Computed values

| Compound | Space group | Case | Functional | Result |
|---|---|---|---|---|
| ordered In0.5Ga0.5N | P3m1, no. 156 | ε_[1-100] = +2.4%, uniaxial | PET-MAD-S 1.6 (machine-learned potential) | average volume per atom 14 Å³ per atom |
| Mg2CdZnS4 | P3m1, no. 156 | - | r²SCAN | calculated minimum vertical band gap 2.535 eV |
| YSc4N5 | Immm, no. 71 | - | GGA-PBE | average volume per atom 12 Å³ per atom |
| Ba2CuTlO5 | P4/mmm, no. 123 | +3% biaxial (001) strain at constant perpendicular cell length | MACE-MPA-0 (machine-learned potential) | strain-induced change in total energy 16.26 meV atom⁻¹; mean in-plane stress (negative in compression) 4.970 GPa |